First-principles data

Within RPBE, a tin atom occupying a cobalt lattice site in fluorite-type cobalt disilicide [Fm$\bar{3}$m] (remark: not checked against measurements) is found to have an isotropic principal value of the elastic dipole (positive if it expands the crystal) of 22.7 eV.
Within DFT (LDA), Ruddlesden-Popper Sr3Zr2O7 (stress-free) (remark: not checked against measurements) is found to have an energy relative to 2 perovskite SrZrO3 + 1 rock-salt SrO of 122.7 meV per formula unit.
Within rev-vdW-DF2, Al(N(CH3)2)(acac) adsorbed on Al/Ir-terminated IrAl(110) (acac: acetylacetonate) is found to have a Al-N bond length within the adsorbate of 1.93 Å and a C-N bond length within the adsorbate of 1.48 Å.
An In atom (bonded to 6 O; 3.32 Å from the defect) at interstitial H (charge -1; as H on metal; nearest metals In at 1.8 Å, In at 2.1 Å, Zn at 2.6 Å, Ga at 3.1 Å and In at 3.2 Å) in amorphous In-Ga-Zn oxide (In:Ga:Zn = 3:1:2) was studied in LAK on r²SCAN geometries (remark: such values missed their lab check, which had only other elements; a learned potential made the glass; usually not the lowest form at this charge), where its quadrupole coupling C_Q of ¹¹⁵In equals 194 MHz.